[r²SCAN] orthorhombic barium fluoride (Pnma), (100) surface plane, terminated by F over F and 2 Ba, from the bulk band edges: CBM depth below vacuum = 0.13 eV
[r²SCAN+rVV10] B2S3 (P21/c), (100) surface, ending in B over 2 S and B, from the bulk band edges: CBM depth below vacuum = 4.32 eV
[HSE06] Zn5Te4S (Imm2), (010) surface, ending in Zn over Te, Te, Zn and ZnS, from the bulk band edges: CBM depth below vacuum = 3.45 eV
[r²SCAN] 12R-AlF6K2Li, (0001) surface plane, terminated by half a plane of Li over KF3, from the bulk band edges: CBM depth below vacuum = -1.99 eV
[HSE06] clathrate-I silicon, (110) surface plane, terminated by Si over Si and 2 Si, from the bulk band edges: CBM depth below vacuum = 4.02 eV; vs experiment: Si (cubic, Fd-3m): electron affinity 4.05 eV
[HSE06] triclinic Ca2Bi2O5 (calcium bismuth oxide) (P-1), (100) surface plane, terminated by Bi over O, from the bulk band edges: CBM depth below vacuum = 1.25 eV
[HSE06] monoclinic NiO10P2V2 (P2_1/c), (010) surface plane, terminated by P over NiO4, from the bulk band edges: CBM depth below vacuum = 4.31 eV
[r²SCAN] monoclinic Ag2GeS3 (Cc), (010) surface plane, terminated by S over GeS, from the bulk band edges: CBM depth below vacuum = 4.76 eV
[HSE06] tetragonal Ba2HfO4 (barium hafnium oxide) (I4/mmm), (100) surface plane, terminated by Ba2HfO4 over Ba2HfO4, from the bulk band edges: CBM depth below vacuum = 0.03 eV
[HSE06] hexagonal BaGa4O7 (barium gallium oxide) (P6_3/m), (0001) surface plane, terminated by Ga over 3 O, from the bulk band edges: CBM depth below vacuum = 2.87 eV
[HSE06] triclinic LuNaP2S6 (P-1), (011) surface plane, terminated by S over Na, from the bulk band edges: CBM depth below vacuum = 2.94 eV
[r²SCAN] monoclinic LaP3Si (P2_1/c), (001) surface plane, terminated by P over Si, from the bulk band edges: CBM depth below vacuum = 4.06 eV
[r²SCAN+rVV10] monoclinic Ba2Cd2Sb3 (barium cadmium antimonide) (C2/m), (010) surface plane, terminated by Ba2Cd2Sb3 over Ba2Cd2Sb3, from the bulk band edges: CBM depth below vacuum = 3.27 eV
[r²SCAN+U] trigonal As2NiO6 (P-31m), (10-12) surface plane, terminated by O over As, from the bulk band edges: CBM depth below vacuum = 4.84 eV
[HSE06] trigonal CHf2N4 (P-3m1), (0001) surface plane, terminated by N over Hf, from the bulk band edges: CBM depth below vacuum = 3.56 eV
[HSE06] trigonal Rb2PtC2 (rubidium platinum carbide) (P-3m1), (21-30) surface plane, terminated by Rb over PtC2, from the bulk band edges: CBM depth below vacuum = 1.26 eV
[r²SCAN+U] Sr2Mn3(HPO4)2(PO4)2 (P21/c), (10-1) surface, ending in O over O and Sr, from the bulk band edges: CBM depth below vacuum = 2.35 eV
[HSE06] Ca5AgO6 (C2/m), (10-1) surface, ending in O over Ca5AgO4, from the bulk band edges: CBM depth below vacuum = 3.23 eV
[HSE06] monoclinic zinc diselenite (C2/c), (110) surface plane, terminated by Se over O, from the bulk band edges: CBM depth below vacuum = 2.52 eV
[HSE06] cebaite Ba3C5Ce2F2O15, (001) surface plane, terminated by 2 O over BaC, from the bulk band edges: CBM depth below vacuum = 0.15 eV
[HSE06] MnW2Se2S4 (Pc), (100) surface, ending in Se over Mn, from the bulk band edges: CBM depth below vacuum = 4.48 eV
[r²SCAN+U] β-RbMnCl3·2H2O, (021) surface plane, terminated by ClH over RbMnClH2O2, from the bulk band edges: CBM depth below vacuum = 1.72 eV
[r²SCAN+rVV10] AgP15 (P-1), (1-10) surface, ending in AgP3 over 2 P, from the bulk band edges: CBM depth below vacuum = 3.99 eV
[r²SCAN+rVV10] Ba4TiP4 (P-43n), (110) surface, ending in Ba (out of BaP) over P, Ba, Ba2TiP2, P, Ba, P, BaP, TiP, Ba, BaP and BaP, from the bulk band edges: CBM depth below vacuum = 1.30 eV
[r²SCAN] monoclinic La2CrO6 (lanthanum chromium oxide) (C2/c), (001) surface plane, terminated by LaO over O, from the bulk band edges: CBM depth below vacuum = 3.17 eV
[HSE06] monoclinic Sr2V3O8 (strontium vanadium oxide) (C2/m), (110) surface plane, terminated by O over O and SrV, from the bulk band edges: CBM depth below vacuum = 2.87 eV
[HSE06] monoclinic CsUVO6 (cesium uranium vanadium oxide) (P2_1/c), (021) surface plane, terminated by O (out of CsUV2O9) over CsUV2O8 (out of CsUV2O9) and O, from the bulk band edges: CBM depth below vacuum = 3.71 eV
[r²SCAN] monoclinic Na2CuV2O4F6·2H2O (P2_1/c), (100) surface plane, terminated by F over Na, from the bulk band edges: CBM depth below vacuum = 5.24 eV
[HSE06] triclinic F11H2KTi2 (P-1), (110) surface plane, terminated by F (out of 3 F) over H, F, 2 F (out of 3 F) and K, from the bulk band edges: CBM depth below vacuum = 4.37 eV
[r²SCAN+rVV10] orthorhombic Au2BaSe4Si (I222), (001) surface plane, terminated by Au over 2 Se, from the bulk band edges: CBM depth below vacuum = 3.99 eV
[r²SCAN] orthorhombic Ca2ZrO4 (calcium zirconium oxide) (Pbam), (010) surface plane, terminated by O over Ca, from the bulk band edges: CBM depth below vacuum = 0.68 eV
[HSE06] Sr2CaMoO6 (P21/c), (010) surface, ending in O over O and Sr, from the bulk band edges: CBM depth below vacuum = 3.55 eV